- amorphous SiO2 with 4.1 OH per nm², ethanethiol adsorbed, 1.45 nm² cell: r²SCAN+rVV10 (remark: not checked against measurements; one patch of a glass that a learned potential made; the slab has a lower form) molecular adsorption energy (negative if bound) -0.80 eV
- the reaction CH2CHCH* → CHCHCH* + H* on Al/Ir-terminated IrAl(110): RPBE//rev-vdW-DF2 activation barrier from the adsorbed reactant 0.38 eV
- one Sb atom on free-standing monolayer 1H-MoS2 with one S vacancy in the upper face, where it lands from below: r²SCAN+rVV10 (remark: this method missed its lab check) height above the sheet's mid-plane -3.98 Å
- W (110), bare, reaction [C5H14NSi]* + AlCl3 → Cl* + [C5H14NSi]AlCl2* at a full inhibitor layer of (dimethylamino)trimethylsilane (bound by SiMe3(NMe2) → SiC5H14N* + ½ H2; 2.0 per nm²), supercell area 1.48 nm², p_gas = 10 Pa: transition-state theory on optB88-vdW//r²SCAN+rVV10 (remark: not checked against measurements; a higher saddle may lie on the way; from a constrained structure, not a true saddle; other bonds change too; with estimated vibrations) log10 of the net rate per site in s⁻¹, ignoring competing reactions (150 °C) -10.8, log10 of the net rate per site in s⁻¹, ignoring competing reactions (250 °C) -6.3, log10 of the net rate per site in s⁻¹, ignoring competing reactions (350 °C) -4.1
- 4H-structured LaLuO₃, no external stress: LDA (remark: not checked against measurements; the 4H hexagonal cell is probably only metastable; the 4H hexagonal cell's phonons weren't tested) energy relative to the perovskite phase 667.7 meV per formula unit
- Ga₂O₃ bulk in C2/m, etch reaction 1/2 Ga2O3(s) + 3 HCl(g) + 2 pyridine(g) → GaCl3(py)2(g) + 1.5 H2O(g) (py = pyridine): RPBE//r²SCAN+rVV10 (remark: only r2SCAN+rVV10 has a lab check's verdict) overall reaction energy per atom removed -2.11 eV
- gas-phase silylation reaction GaF₃ + Si₂H₆ → Ga(SiH₃)F₂ + SiH₃F: CCSD(T)//ωB97X-D3(BJ) (remark: not checked against measurements; its basis overbinds saddles with such heavy atoms, so the barrier is probably too low) activation enthalpy at 298 K (from separated reactants, singlet path) 40.0 kJ/mol
- gas-phase ion-pair formation e⁻ + MoCl5(OMe2) → MoCl4(OMe2)⁺ + Cl⁻ + e⁻: r²SCAN-D4//ωB97X-D3(BJ) (remark: not checked against measurements) thermochemical threshold energy at 0 K 6.41 eV
- gaseous Si(GeH3)F3, name: trifluoro(germyl)silane: ωB97M-V//ωB97X-D3(BJ) (remark: not checked against measurements) adiabatic ionization energy 10.42 eV, adiabatic electron affinity 0.08 eV, anion vertical detachment energy 1.65 eV
- reaction Rh(Cp)* → Rh(cyclo[CCHCHCHCH])* + H* on Rh(211): harmonic transition-state theory on optB88-vdW//rev-vdW-DF2 (remark: the same calculation in rev-vdW-DF2 missed its lab check on barriers) log10 of the forward rate constant in s⁻¹ (200 °C) 3.7, log10 of the forward rate constant in s⁻¹ (300 °C) 5.4, log10 of the forward rate constant in s⁻¹ (400 °C) 6.7, log10 of the backward rate constant in s⁻¹ (300 °C, per site at unit coverages) 6.2
- a-In–Ga–Zn–O with cation ratio In:Ga:Zn = 1:3:2, O atom (bonded to 1 In and 2 Ga; 2.96 Å from the defect) at interstitial H (charge -1; as H on metal; nearest metals In at 1.8 Å, Zn at 2.0 Å, In at 2.8 Å, Ga at 2.9 Å and Zn at 3.2 Å): LAK on r²SCAN geometries (remark: such values missed their lab check; a learned potential made the glass; usually not the lowest form at this charge) quadrupole coupling C_Q of ¹⁷O 4.75 MHz
- non-polar orthorhombic (Pbcn) HfO2 with Ti on 6.25% of the cation sites, clamped to the polar phase's (111) plane at +2% biaxial strain, in its own lowest orientation, one quasi-random Hf30Ti2O64 cell: r²SCAN+rVV10 (remark: not checked against measurements) energy relative to the polar Pca21 film 34.9 meV per formula unit